compound & case & functional & remark & Δσ_ITS relative to the perfect crystal pulled along the same direction in its primitive cell [%] \\
\hline
Σ3 (111)[1-10] symmetric tilt grain boundary in fluorite NiSi2 & uniaxially strained along the GB normal at 0 K with no lateral relaxation, 30-site bicrystal, minimum width 3.8 Å, GB spacing 16 Å & PBEsol & not checked against measurements & -55.0 \\
Σ35 (513)[11-2] symmetric tilt grain boundary in fcc Cu & uniaxially strained along the GB normal at 0 K with no lateral relaxation, 40-site bicrystal, minimum width 4.4 Å, GB spacing 12 Å & PBEsol & not checked against measurements; the boundary rearranged before its highest stress & -15.2 \\
Σ = 3 [1-10] symmetric tilt boundary on (112) in body-centered cubic W & uniaxially strained along the GB normal at 0 K with no lateral relaxation, 20-site bicrystal, minimum width 2.7 Å, GB spacing 13 Å & PBEsol & not checked against measurements; too small to tell from the scatter between runs & -5.0 \\